Simulation summary

## InNiO3 [P4mm]
GGA-PBE results
remark: not the ground state
magnetic moment: 0.13 μ_B/atom

## orthorhombic CsBaBr3 [Pnma, #62]
r²SCAN results
V/N: 41.8 Å3/atom